- ordered In0.5Ga0.5P0.75As0.25 in Pm, monoclinic, germanium-for-indium substitution (Ge_In) (site 1 of 4), 1 in every 8 substituted: DFT (PBEsol) (remark: doubtful) total magnetic moment per cell 0.262 μ_B, maximum local spin moment 0.038 μ_B
- (100)-oriented AgAu2BaGa surface in I-4m2, tetragonal, 4.4 Å thick: DFT (PBEsol) D(E) averaged from about 0.2 eV below to about 0.2 eV above EF 0.500 states/eV per atom
- AlNb5Sn2 in I4/mcm, tetragonal: HISS D(E) averaged from about 0.4 eV below to about 0.4 eV above EF 0.466 states/eV per atom
- Co8MoNiTa2 in P3m1, trigonal, neutral vacant cobalt site (Va_Co) (next to 6 Co, 2 Mo, 1 Ni and 3 Ta), supercell of 36 atoms: HSE03 maximum local spin moment 2.040 μ_B
- GaYZn in P6_3mc, hexagonal, aluminum-for-zinc substitution (Al_Zn), 1 in every 8 substituted: DFT (PBEsol) D(E) averaged from about 0.4 eV below to about 0.4 eV above EF 0.323 states/eV per atom
- (100)-oriented AlFe6Ga2 surface in C2/m, monoclinic, 5.9 Å thick: r²SCAN+rVV10 total magnetic moment per atom 1.77 μ_B/atom
- cadmium selenide (CdSe) in P4_2/mnm, tetragonal, (001) surface, 10.8 Å thick: HSE06 hybrid DFT conduction band minimum below the vacuum level 4.07 eV [measured: CdSe (hexagonal, P63mc): electron affinity = 4.95 eV]
- AsGa3NP in Imm2, orthorhombic: DFT (PBEsol) lowest zone-center optical phonon frequency (negative if imaginary) 71.67 cm⁻¹
- (010)-oriented CrV surface in Imma, orthorhombic, 8.1 Å thick: MACE-MPA-0 (machine-learned potential) surface energy per unit area 2.72 J m-2
- Au3Bi2KRb2 in R-3m, rhombohedral, tellurium-for-bismuth substitution (Te_Bi), 1 in every 8 substituted: DFT (PBEsol) (remark: doubtful) substitution energy E_sub -0.48 eV
- (11-20)-oriented F6Mn2Sn surface in P-31m, trigonal, 8.3 Å thick: DFT (PBEsol) ionization potential 4.79 eV
- CaCuSb in P6_3/mmc, hexagonal, strontium-for-calcium substitution (Sr_Ca), 1 in every 8 substituted: r2SCAN meta-GGA unit-cell parameter a 4.442 Å, unit-cell edge length c 8.328 Å, average distance from the dopant site to its 12 nearest neighbors 3.341 Å, relative change in volume per atom 1.540 %
- β-uranium disilicide: DFT-LDA (remark: doubtful: it includes the strain energy of another functional's geometry) heat of formation -0.25 eV per atom [measured: USi2 (phase not stated): formation enthalpy = -30.6 kcal/mol, or -0.442 eV/atom (298 K)]
- Al2InZr in I-4m2, tetragonal: r²SCAN-L D(E) averaged from about 0.2 eV below to about 0.2 eV above EF 0.328 states/eV per atom, mean carrier speed at the Fermi energy 6.373 10⁵ m/s
- CrP2 in C2/m: HSE06 hybrid DFT D(E) averaged from about 0.2 eV below to about 0.2 eV above EF 0.102 states/eV per atom
- Bi2F8Ni, tin-for-bismuth substitution (Sn_Bi) in a sheet, 1 in every 6 substituted: HISS (remark: not the ground state; doubtful) computed width of the largest electronic gap close to EF 2.506 eV
- L12 PuPd3 in Pm-3m, (111) surface, 4.7 Å film: DFT (PBEsol) work function 4.04 eV
- triiron aluminide (Fe3Al) in I4/mmm, tetragonal, (100) surface, 10.0 Å thick: SevenNet-0 (machine-learned potential) surface energy per unit area 1.80 J m-2
- MgSn2 in P-62m, hexagonal, indium-for-magnesium substitution (In_Mg), 1 in every 12 substituted: SG4 D(E) averaged from about 0.4 eV below to about 0.4 eV above EF 0.514 states/eV per atom
- Hf2TiZrO8 in I-4: B3LYP computed width of the largest electronic gap close to EF 5.328 eV, computed E_LUMO − E_HOMO 5.328 eV
- AlLa12Sn3 in P4/mmm, tetragonal, neutral tin self-interstitial (Sn_i), supercell of 32 atoms: DFT (PBEsol) D(E) averaged from about 0.4 eV below to about 0.4 eV above EF 1.094 states/eV per atom
- (10-10)-oriented Ni3Ta2Zn surface in P6_3/mmc, hexagonal, 12.6 Å thick: HSEsol computed energy band gap 0.00 eV
- Au3BaSi in I4mm, tetragonal: DFT (PBEsol) (remark: without LO-TO splitting) top zone-centre optical mode 308 cm⁻¹
- CoLa6Pt5Sc3 in C2/m, monoclinic, pair in the far arrangement: r2SCAN meta-GGA minimum Co–Co separation 5.327 Å